Simulation summary

* AlCuAs2 (No. 113): r2SCANh ΔHf -0.22 eV per atom
* LiNiCr(PO4)2 (Pmma): r2SCAN+U ΔHf -2.33 eV per atom